Q: What does r2SCAN0 give for AuCl3 in P21/c?
A: The formation energy is -0.38 eV per atom.
Experimentally, it has a formation enthalpy of -118.4 kJ/mol, or -0.3068 eV/atom (298 K).